Simulation summary

1. Co (cobalt) (P63/mmc), step running along [-12-10] that results from misorientation towards (0001) on the (10-11) surface, one-layer step derived from non-reconstructed vicinal (20-23), 10.0 Å terraces capped by a narrowly spaced plane pair, second most energetically favorable edge termination at the PBEsol level, its lowest-coordination site being Co with 7 nearest neighbors: PBEsol (remark: the same calculation in r2SCAN+rVV10 missed its lab check; depends on the convention for the terraces' area, here their perpendicular projection) step formation energy per period 287 meV, step formation energy per length 117.0 meV/Å
2. W (tungsten) (Im-3m), step running along [01-1] that results from misorientation towards (111) on the (211) surface, no reconstruction, monolayer-high, from the (855) vicinal surface with 11.8 Å wide terraces: r2SCAN+rVV10 on rescaled PBEsol geometries (remark: this method missed its lab check; not converged with the slab's thickness or the k-mesh; run without spin, though a magnetic state lies lower; depends on the convention for the terraces' area, here their perpendicular projection) step formation energy per period 478 meV, step formation energy per length 106.7 meV/Å
3. Ni (nickel) (Fm-3m), surface step with line direction [011] on the (100) plane, no reconstruction, monolayer-high, from the (7 -1 1) vicinal surface with 8.6 Å wide terraces: RPBE on rescaled PBEsol geometries (remark: the same calculation in r2SCAN+rVV10 missed its lab check) step formation energy per period 159 meV, step formation energy per length 63.2 meV/Å